At the PET-OMat-S (machine-learned potential) level, AlInSc2N4 in Cmmm shows a cell volume per atom of 11 Å3/atom.

According to PET-MAD-S 1.6 (machine-learned potential), Al4GaRhSc in P4/mmm has a cell volume per atom of 17 Å3/atom.

According to r2SCAN+D3(BJ), SnGeSSe3 in P3m1 has a cell volume per atom of 24 Å3/atom.

At the PBEsol+D3 level, AsNO in P3_2 shows a cell volume per atom of 13 Å3/atom.

According to DFT (PBEsol), SnInSb in P3m1 has a cell volume per atom of 28 Å3/atom.

At the rMS-RPBEl level, Cu2In in Fd-3m shows a cell volume per atom of 15 Å3/atom.

According to r2SCAN meta-GGA, Sn7C in Amm2 has a cell volume per atom of 30 Å3/atom.

At the HSE06 hybrid DFT level, Mg6InAl in Amm2 shows a cell volume per atom of 22 Å3/atom.